Formula	Space group	System	Theory	Result
BaPt3B2	P6/mmm	-	r2SCAN meta-GGA	out-of-plane (c-axis) ρλ product 9.080 10⁻¹⁶ Ω m²
Cs2H2SSe	#6	-	HSE06 hybrid DFT	computed smallest valence-to-conduction band gap at the same k-point 3.932 eV
IrAgCu2	P4/mmm	at 2.5 GPa	DFT-LDA	computed energy band gap 0.0 eV
NiAuAl2	P3m1	-	GGA-PBEsol	bulk modulus K 128 GPa